Ga2Al3As3Sb2 (Imm2), (010) surface, 8.3 Å film | r²SCAN | ionization potential 5.00 eV
NaAcPb2Se4 (I-4m2, #119) | SevenNet-l3i5 (machine-learned potential) | Hill-averaged shear modulus G$_{H}$ 20.33 GPa | Young's modulus (Voigt–Reuss–Hill average) 52.02 GPa | elastic stiffness constant C$_{11}$ 90.67 GPa | elastic stiffness constant C$_{12}$ 13.63 GPa | elastic stiffness constant C$_{13}$ 13.83 GPa | elastic stiffness constant C$_{33}$ 89.42 GPa
Zr$_{2}$PbO$_{2}$ (zirconium lead oxide) (I4/mmm) | optB86b-vdW | electronic density of states near the Fermi level (within about 0.4 eV) 0.468 states/eV per atom
Co$_{2}$PdAl$_{3}$ intermetallic (P4/mmm), (110) slab, slab thickness = 7.9 Å | r2SCAN+rVV10 | electronic density of states near the Fermi level (within about 0.2 eV) 0.323 states/eV per atom | spin polarization near the Fermi level -15.07 % | maximum local spin moment 1.172 μB
As4 Cu12 P1 S15 (Cm) | LDA | electronic density of states near the Fermi level (within about 0.4 eV) 0.274 states/eV per atom
Ti2TaRuAl4 (Pmm2), neutral Ti-on-Ta antisite, 32-atom cell | HSE06 | electronic density of states near the Fermi level (within about 0.4 eV) 0.478 states/eV per atom
ordered Zr$_{0.75}$Ti$_{0.25}$Se$_{0.25}$Te$_{1.75}$ (P3m1), Bi$_{\mathrm{Te}}$ defect (site 6 of 7), 1/21 substitution | r2SCAN+D3(BJ) | unit cell dimension a 3.901 angstrom | lattice parameter c 26.24 angstrom | mean dopant-site bond length (CN = 3) 2.986 angstrom | change in cell volume per atom -0.815 %
Sc$_{6}$IrO$_{12}$ (scandium iridium oxide) (R$\bar{3}$), neutral V$_{\mathrm{O}}$ defect (3-fold site), 38-atom supercell | PBE0 | calculated largest gap near E$_{F}$ 2.556 eV | calculated HOMO-LUMO energy gap ΔE$_{HL}$ 2.556 eV | total magnetization of the cell 4 μB | maximum local spin moment 1.057 μB
W$_{4}$Co$_{8}$Ni$_{3}$Pt intermetallic (I4/mmm) | r²SCAN | crystal density 13.95 g/cm3 | mean NN distance 2.489 angstrom | unit cell dimension a 7.325 angstrom | lattice parameter c 7.003 angstrom | mean nearest-neighbour (NN) distance of platinum for a coordination number of 12 2.601 angstrom | mean nearest-neighbour (NN) distance of nickel for a coordination number of 12 2.536 angstrom
Hf2MnRh, (110) film, about 9 Å thick, with Cu for the outermost Mn | HSE06 | calculated bandgap 0.00 eV
ThSi2-type USi$_{2}$(100) surface, slab thickness = 3.8 Å | HSE06 | electron work function 3.23 eV; vs observed: USi2 (phase not stated): work function 3 eV (thermionic emission)
Cu2Pd3O8 (Imm2) | MACE-MPA-0 (machine-learned potential) | frequency of the highest optical mode at Γ in the computed cell 569.7 cm⁻¹
HfTaMnAu9 (I4/mmm) | r²SCAN (remark: doubtful) | electronic density of states near the Fermi level (within about 0.4 eV) 0.710 states/eV per atom
Zr3SSe4Te (P3m1), neutral Te vacancy, 36-atom cell | rev-vdW-DF2 | electronic density of states near the Fermi level (within about 0.4 eV) 0.303 states/eV per atom
FrZnAs (francium zinc arsenide) (P$\bar{6}$m2), (11$\bar{2}$0) slab, slab thickness = 8.5 Å | HSE06 | ionization potential 3.50 eV
W2MoSi5C8 (R3m) | r²SCAN | ΔH$_{f}$ 0.09 eV/atom